DFT results

Crystal & Symmetry & Method & Result \\
\hline
Cs2SrV3F12 & C2/m & r2SCAN+U & electrons per atom (filled shells, Cs 5p) 6.0; band centre from the valence band top (filled shells, Cs 5p) -8.93 eV; electrons per atom (filled shells, V 3d) 3.1; band centre from the valence band top (filled shells, V 3d) -2.71 eV; electrons per atom (filled shells, F 2p) 5.7; band centre from the valence band top (filled shells, F 2p) -6.10 eV \\
Au1 In1 La2 & P4/mmm & DFT-r2SCAN & electrons per atom (filled shells, La 5d) 2.2; band centre from the Fermi level (filled shells, La 5d) -2.08 eV; electrons per atom (filled shells, La 4f) 0.2; band centre from the Fermi level (filled shells, La 4f) -1.55 eV; electrons per atom (filled shells, Au 5d) 9.6; band centre from the Fermi level (filled shells, Au 5d) -4.87 eV \\
BiIrS & P21/c & DFT-r2SCAN & electrons per atom (filled shells, Bi 6s) 1.8; band centre from the valence band top (filled shells, Bi 6s) -11.27 eV; electrons per atom (filled shells, Bi 6p) 3.0; band centre from the valence band top (filled shells, Bi 6p) -3.59 eV; electrons per atom (filled shells, Ir 5d) 7.9; band centre from the valence band top (filled shells, Ir 5d) -2.94 eV \\
Hf2 Pt9 Sn1 & P4/mmm & DFT-r2SCAN & electrons per atom (filled shells, Hf 5d) 2.9; band centre from the Fermi level (filled shells, Hf 5d) -4.12 eV; electrons per atom (filled shells, Pt 5d) 9.0; band centre from the Fermi level (filled shells, Pt 5d) -3.73 eV; electrons per atom (filled shells, Sn 5s) 1.4; band centre from the Fermi level (filled shells, Sn 5s) -8.36 eV \\
Hf1 O8 P2 Ra1 & C2/m & DFT-r2SCAN & electrons per atom (filled shells, Hf 5d) 1.7; band centre from the valence band top (filled shells, Hf 5d) -4.00 eV; electrons per atom (filled shells, P 3p) 1.0; band centre from the valence band top (filled shells, P 3p) -4.76 eV; electrons per atom (filled shells, O 2p) 5.1; band centre from the valence band top (filled shells, O 2p) -2.49 eV \\
Cl14 Pb1 Th1 & P1 & r2SCAN+rVV10 & electrons per atom (filled shells, Pb 6s) 1.3; band centre from the valence band top (filled shells, Pb 6s) -8.18 eV; electrons per atom (filled shells, Pb 6p) 1.6; electrons per atom (filled shells, Th 6d) 2.0; electrons per atom (filled shells, Th 5f) 0.6; band centre from the valence band top (filled shells, Th 5f) -1.39 eV \\
Cu11 Sb3 & Amm2 & DFT-r2SCAN & electrons per atom (filled shells, Cu 3d) 9.8; band centre from the Fermi level (filled shells, Cu 3d) -3.33 eV; electrons per atom (filled shells, Sb 5s) 1.7; band centre from the Fermi level (filled shells, Sb 5s) -10.20 eV; electrons per atom (filled shells, Sb 5p) 4.0; band centre from the Fermi level (filled shells, Sb 5p) -4.54 eV \\
LiPuCl5 & C2/c & r2SCAN+U & electrons per atom (filled shells, Pu 6d) 2.2; electrons per atom (filled shells, Pu 5f) 4.8; band centre from the valence band top (filled shells, Pu 5f) -1.60 eV; electrons per atom (filled shells, Cl 3p) 5.4; band centre from the valence band top (filled shells, Cl 3p) -1.40 eV \\
Ag1 Al1 Cr4 Te8 & F-43m & r2SCAN+rVV10 & electrons per atom (filled shells, Ag 4d) 9.9; band centre from the valence band top (filled shells, Ag 4d) -4.42 eV; electrons per atom (filled shells, Al 3p) 1.8; electrons per atom (filled shells, Cr 3d) 4.8; band centre from the valence band top (filled shells, Cr 3d) -2.32 eV; electrons per atom (filled shells, Te 5s) 1.8 \\
B2 Cr1 Fe5 Sc2 & P42₁2 & DFT-r2SCAN & electrons per atom (filled shells, Sc 3d) 2.0; band centre from the Fermi level (filled shells, Sc 3d) -2.22 eV; electrons per atom (filled shells, Cr 3d) 5.1; band centre from the Fermi level (filled shells, Cr 3d) -2.10 eV; electrons per atom (filled shells, Fe 3d) 6.7; band centre from the Fermi level (filled shells, Fe 3d) -2.62 eV \\
Br2 Cl6 Hg2 Pd1 Rb2 & C2/m & r2SCAN+rVV10 & electrons per atom (filled shells, Br 4p) 5.5; band centre from the valence band top (filled shells, Br 4p) -2.11 eV; electrons per atom (filled shells, Cl 3p) 5.5; band centre from the valence band top (filled shells, Cl 3p) -2.36 eV \\
Al2 Am1 Br8 & P2/c & r2SCAN+rVV10 & electrons per atom (filled shells, Al 3p) 1.5; electrons per atom (filled shells, Am 6d) 1.2; electrons per atom (filled shells, Am 5f) 7.0; band centre from the valence band top (filled shells, Am 5f) -0.09 eV; electrons per atom (filled shells, Br 4p) 5.3; band centre from the valence band top (filled shells, Br 4p) -4.49 eV \\
Ca3 Mn1 N3 & Cmcm & DFT-r2SCAN & electrons per atom (filled shells, Mn 3d) 5.4; band centre from the valence band top (filled shells, Mn 3d) -2.93 eV; electrons per atom (filled shells, N 2p) 4.6; band centre from the valence band top (filled shells, N 2p) -3.28 eV \\
ordered Sc₀.₂₅Ga₀.₇₅N & Cm & DFT-r2SCAN & electrons per atom (filled shells, N 2p) 4.3; band centre from the valence band top (filled shells, N 2p) -2.06 eV \\
Br6 Cr1 K1 Sr1 & P-31c & r2SCAN+U+rVV10 & electrons per atom (filled shells, K 3p) 6.0; band centre from the valence band top (filled shells, K 3p) -11.87 eV; electrons per atom (filled shells, Cr 3d) 4.5; band centre from the valence band top (filled shells, Cr 3d) -1.98 eV; electrons per atom (filled shells, Br 4p) 5.6; band centre from the valence band top (filled shells, Br 4p) -1.29 eV \\
Ba2 Mo1 O4 & Immm & r2SCAN+U & electrons per atom (filled shells, Ba 5p) 5.9; band centre from the Fermi level (filled shells, Ba 5p) -12.46 eV; electrons per atom (filled shells, Mo 4d) 3.8; band centre from the Fermi level (filled shells, Mo 4d) -4.01 eV; electrons per atom (filled shells, O 2p) 5.1; band centre from the Fermi level (filled shells, O 2p) -3.63 eV \\
thortveitite-type cadmium pyroarsenate & - & DFT-r2SCAN & electrons per atom (filled shells, Cd 4d) 9.9; band centre from the valence band top (filled shells, Cd 4d) -5.83 eV; electrons per atom (filled shells, As 4s) 0.5; band centre from the valence band top (filled shells, As 4s) -8.72 eV; electrons per atom (filled shells, As 4p) 1.2; band centre from the valence band top (filled shells, As 4p) -4.83 eV \\
Ag1 Au1 Mg4 Pt2 & R-3m & DFT-r2SCAN & electrons per atom (filled shells, Pt 5d) 9.5; band centre from the Fermi level (filled shells, Pt 5d) -3.13 eV; electrons per atom (filled shells, Ag 4d) 9.9; band centre from the Fermi level (filled shells, Ag 4d) -5.49 eV; electrons per atom (filled shells, Au 5d) 9.8; band centre from the Fermi level (filled shells, Au 5d) -5.22 eV \\
Ba3Ni2Sn7 & Cmmm & DFT-r2SCAN & electrons per atom (filled shells, Sn 5p) 3.0; band centre from the Fermi level (filled shells, Sn 5p) -2.22 eV \\
Ge5 La2 Ni3 & Ibam & DFT-r2SCAN & electrons per atom (filled shells, La 5d) 2.3; band centre from the Fermi level (filled shells, La 5d) -3.08 eV; electrons per atom (filled shells, La 4f) 0.2; band centre from the Fermi level (filled shells, La 4f) -2.00 eV; electrons per atom (filled shells, Ni 3d) 8.9; band centre from the Fermi level (filled shells, Ni 3d) -2.19 eV \\
Ca1 La1 Sn4 & Cmcm & DFT-r2SCAN & electrons per atom (filled shells, La 5d) 2.3; band centre from the Fermi level (filled shells, La 5d) -2.60 eV; electrons per atom (filled shells, La 4f) 0.2; band centre from the Fermi level (filled shells, La 4f) -1.24 eV; electrons per atom (filled shells, Sn 5s) 1.5; band centre from the Fermi level (filled shells, Sn 5s) -7.08 eV \\
Ge1 Pt3 Sn4 Sr2 & P-4m2 & DFT-r2SCAN & electrons per atom (filled shells, Ge 4s) 1.6; band centre from the Fermi level (filled shells, Ge 4s) -8.23 eV; electrons per atom (filled shells, Ge 4p) 2.8; band centre from the Fermi level (filled shells, Ge 4p) -3.67 eV \\
Cu4 Mg1 Ni1 Zn2 & P4/mmm & DFT-r2SCAN & electrons per atom (filled shells, Ni 3d) 9.0; band centre from the Fermi level (filled shells, Ni 3d) -1.52 eV; electrons per atom (filled shells, Cu 3d) 9.8; band centre from the Fermi level (filled shells, Cu 3d) -3.32 eV; electrons per atom (filled shells, Zn 3d) 10; band centre from the Fermi level (filled shells, Zn 3d) -7.70 eV \\
hexagonal GST-147 & - & r2SCAN+rVV10 & electrons per atom (filled shells, Te 5s) 1.9; band centre from the valence band top (filled shells, Te 5s) -11.46 eV; electrons per atom (filled shells, Te 5p) 4.2; band centre from the valence band top (filled shells, Te 5p) -2.98 eV \\